Computed values

At the HSE06 + SOC level, electrons in monoclinic lithium oxide (Li2O2) [C2/m] shows a maximum PF/τ at 300 K of 10 ×10¹⁰ W/(m K² s), a maximum PF/τ at 600 K of 26 ×10¹⁰ W/(m K² s) and a maximum PF/τ at 900 K of 44 ×10¹⁰ W/(m K² s).
At the r2SCAN level, hexagonal iridium tin boride (Ir6Sn5B2) [P-62m] shows a maximum phonon frequency of 659 cm-1, a mean phonon frequency of 193 cm-1, a first-moment Debye temperature of 370 K, a largest gap in the vibrational density of states (VDOS) of 230 cm-1, a zero-point vibrational energy (ZPVE) of 35.9 meV atom⁻¹ and a specific heat at constant volume at 298 K of 0.166 J g⁻¹ K⁻¹.
At the r²SCAN + SOC level, holes in LaMoN3 [R3c] (remark: The undoped crystal's own electrons and holes change the coefficient by 10 μV/K or more up to 10¹⁸ per cm³ at 900 K, and the second set's often at heavier doping and lower temperature too. Those values hang on the gap, and on giving electrons and holes the same relaxation time. r2SCAN usually makes a gap too narrow. HSE06 gives these bands a gap of 1.91 eV) shows a maximum PF/τ at 300 K of 16 ×10¹⁰ W/(m K² s), a maximum PF/τ at 600 K of 46 ×10¹⁰ W/(m K² s) and a maximum PF/τ at 900 K of 66 ×10¹⁰ W/(m K² s).
At the r²SCAN + SOC level, electrons in orthorhombic La2NCl3 [Ibam] shows a S at carrier concentration 1e+18 cm⁻³ and T = 300 K of -601 μV K⁻¹, a S at carrier concentration 1e+19 cm⁻³ and T = 300 K of -404 μV K⁻¹, a S at carrier concentration 1e+20 cm⁻³ and T = 300 K of -223 μV K⁻¹ and a S at carrier concentration 1e+21 cm⁻³ and T = 300 K of -95 μV K⁻¹.